DFT results

amorphous SiOCN with 11% H (modelled as Si40O40N18C10H14), one NO molecule, at one cell's bottleneck, in a ring of 10 Si, 2 C, 2 N and 6 O atoms, centred 2.16 Å from the nearest atom of the undisturbed glass, closest contact N to O 2.30 Å; transition-state theory on r²SCAN+rVV10 (remark: not checked against measurements; the glass is a bond-switching model; the search can miss sites where the gas takes an electron or reacts; may hold only below about 10^5 Pa; uncertain by an order of magnitude or more; a real film may be far more permeable); log₁₀ gas permeability in mol·m/(m²·s·Pa), that cell, dilute limit, 25 °C -22.6
carbon-doped oxide (SiCOH) with two CH3 for every three Si (amorphous Si27C18O45H54 model), one triplet O2 molecule, bottleneck of one cell, d(center–nearest atom) = 1.87 Å in the unperturbed host, guest–host d_min = 2.54 Å for O···H; transition-state theory on r²SCAN+rVV10 (remark: not checked against measurements; the glass is a bond-switching model; the search can miss sites where the gas takes an electron or reacts; what the saddle joins is unconfirmed; uncertain by an order of magnitude or more; a real film may be far more permeable); log₁₀ gas permeability in mol·m/(m²·s·Pa), that cell, dilute limit, 25 °C -13.3; log₁₀ gas permeability in mol·m/(m²·s·Pa), that cell, dilute limit, 200 °C -13.5; log₁₀ gas permeability in mol·m/(m²·s·Pa), that cell, dilute limit, 400 °C -13.5
densified amorphous SiO2, one Ar atom, at one cell's bottleneck, in a ring of 7 Si and 7 O atoms, centred 1.83 Å from the nearest atom of the undisturbed glass, closest contact Ar to O 2.43 Å; transition-state theory on r²SCAN+rVV10 (remark: not checked against measurements; the glass is a bond-switching model; uncertain by an order of magnitude or more; a real film may be far more permeable); log₁₀ gas permeability in mol·m/(m²·s·Pa), that cell, dilute limit, 25 °C -66.1; log₁₀ gas permeability in mol·m/(m²·s·Pa), that cell, dilute limit, 200 °C -47.0; log₁₀ gas permeability in mol·m/(m²·s·Pa), that cell, dilute limit, 400 °C -37.3; log₁₀ gas permeability in mol·m/(m²·s·Pa), that cell, dilute limit, 900 °C -27.5